DFT results

compound & space group & system & theory & remark & result \\
\hline
AuCuIn2Bi4 & P3m1 & +0.5% biaxial strain in the (0001) plane & r²SCAN & - & density of states within about 0.2 eV of the Fermi level 0.475 states/eV per atom; energy relative to the unstrained cell 0.228 meV/atom; mean in-plane stress, positive in tension 0.326 GPa \\
Co5Fe & Cmmm & on the lattice of Cu5Fe & HSE06 & doubtful: the cell isn't fully relaxed & calculated band gap 0.00 eV \\
Ag4AlGa3Se8 & C2 & on the lattice of Ag4AlGa3S8 & HSE06 & doubtful: the cells may differ in a second way, such as a distortion that only some of them made, so their differences needn't come from the stated change & calculated smallest direct gap 2.101 eV; hole mass (harmonic mean over directions) 0.376 m_e \\
Cs2NaScCl6 double perovskite & Fm-3m & +2% biaxial strain in the (001) plane, other dimensions held & rSCAN & doubtful: the result may have an error that comes from the set-up or the analysis & mean electron mass 3.30 m_e \\
ZrAl3-type Pd3In & I4/mmm & -0.5% biaxial strain in the (110) plane & r²SCAN & - & density of states within about 0.2 eV of the Fermi level 0.350 states/eV per atom; energy relative to the unstrained cell 0.544 meV/atom; mean in-plane stress, positive in tension -1.066 GPa \\
Mg3Cd3Se5Te & P3m1 & - & HSE06 & - & mean electron mass 0.16 m_e \\
AgCoI4 & C2 & - & PBEsol & - & volume 34.3 Å³/atom \\
MgSO & Imm2 & - & evGW0@r2SCAN & - & calculated band gap 2.82 eV \\